Computed values

Q: What does HSE06 + SOC give for electrons in the conduction band of MgTi2O5 (magnesium dititanate) [Cmc2_1, no. 36]?
A: The thermoelectric power at 600 K and a carrier density of 1e+18 cm⁻³ is -743 μV/K, the thermoelectric power at 600 K and a carrier density of 1e+19 cm⁻³ is -545 μV/K, the thermoelectric power at 600 K and a carrier density of 1e+20 cm⁻³ is -347 μV/K and the thermoelectric power at 600 K and a carrier density of 1e+21 cm⁻³ is -156 μV/K.

Q: What does r2SCAN + SOC give for p-type conduction in BaAg2GeTe3S [P1, no. 1] (remark: The undoped crystal's own electrons and holes change the coefficient by 10 μV/K or more up to 10¹⁹ per cm³ at 600 K and up to 10¹⁹ at 900 K, and the second set's often at heavier doping and lower temperature too. Those values, of which some even have their sign reversed, hang on the gap, and on giving electrons and holes the same relaxation time. r2SCAN usually makes a gap too narrow. HSE06 gives these bands a gap of 0.65 eV)?
A: The thermoelectric power at 600 K and a carrier density of 1e+18 cm⁻³ is 46 μV/K, the thermoelectric power at 600 K and a carrier density of 1e+19 cm⁻³ is 270 μV/K, the thermoelectric power at 600 K and a carrier density of 1e+20 cm⁻³ is 143 μV/K and the thermoelectric power at 600 K and a carrier density of 1e+21 cm⁻³ is 50 μV/K.

Task: estimate the r2SCAN + SOC result for holes in Ca2TiSnSi2O10 [P-1].
Answer: thermoelectric power at 600 K and a carrier density of 1e+18 cm⁻³ 801 μV/K, thermoelectric power at 600 K and a carrier density of 1e+19 cm⁻³ 603 μV/K, thermoelectric power at 600 K and a carrier density of 1e+20 cm⁻³ 404 μV/K and thermoelectric power at 600 K and a carrier density of 1e+21 cm⁻³ 204 μV/K

Q: What does r2SCAN + SOC give for holes in ScF3 [R-3c] (remark: The holes are so heavy that they may hop rather than move in bands, which the calculation assumes)?
A: The thermoelectric power at 600 K and a carrier density of 1e+18 cm⁻³ is 888 μV/K, the thermoelectric power at 600 K and a carrier density of 1e+19 cm⁻³ is 690 μV/K, the thermoelectric power at 600 K and a carrier density of 1e+20 cm⁻³ is 491 μV/K and the thermoelectric power at 600 K and a carrier density of 1e+21 cm⁻³ is 292 μV/K.

Task: estimate the HSE06 + SOC result for electrons in BiInTe [Pnma].
Answer: thermoelectric power at 600 K and a carrier density of 1e+18 cm⁻³ -299 μV/K, thermoelectric power at 600 K and a carrier density of 1e+19 cm⁻³ -294 μV/K, thermoelectric power at 600 K and a carrier density of 1e+20 cm⁻³ -147 μV/K and thermoelectric power at 600 K and a carrier density of 1e+21 cm⁻³ -55 μV/K

Task: estimate the HSE06 + SOC result for p-type conduction in CdSnAsP [Cc, no. 9].
Answer: thermoelectric power at 600 K and a carrier density of 1e+18 cm⁻³ 552 μV/K, thermoelectric power at 600 K and a carrier density of 1e+19 cm⁻³ 360 μV/K, thermoelectric power at 600 K and a carrier density of 1e+20 cm⁻³ 194 μV/K and thermoelectric power at 600 K and a carrier density of 1e+21 cm⁻³ 79 μV/K

Task: estimate the r2SCAN + SOC result for electrons in Na2OsO4 [P-62m] (remark: The undoped crystal's own electrons and holes change the coefficient by 10 μV/K or more up to 10¹⁸ per cm³ at 300 K, up to 10²⁰ at 600 K and up to 10²¹ at 900 K, and the second set's often at heavier doping and lower temperature too. Those values, of which some even have their sign reversed, hang on the gap, and on giving electrons and holes the same relaxation time. r2SCAN usually makes a gap too narrow. HSE06 gives these bands a gap of 1.79 eV; The electrons are so heavy that they may hop rather than move in bands, which the calculation assumes).
Answer: thermoelectric power at 600 K and a carrier density of 1e+18 cm⁻³ 514 μV/K, thermoelectric power at 600 K and a carrier density of 1e+19 cm⁻³ 457 μV/K, thermoelectric power at 600 K and a carrier density of 1e+20 cm⁻³ -280 μV/K and thermoelectric power at 600 K and a carrier density of 1e+21 cm⁻³ -261 μV/K

Q: What does r2SCAN + SOC give for p-type conduction in Sc2(SeO3)3 (scandium(III) selenite) [P6_3/m, no. 176] (remark: The holes are so heavy that they may hop rather than move in bands, which the calculation assumes)?
A: The thermoelectric power at 600 K and a carrier density of 1e+18 cm⁻³ is 803 μV/K, the thermoelectric power at 600 K and a carrier density of 1e+19 cm⁻³ is 605 μV/K, the thermoelectric power at 600 K and a carrier density of 1e+20 cm⁻³ is 406 μV/K and the thermoelectric power at 600 K and a carrier density of 1e+21 cm⁻³ is 204 μV/K.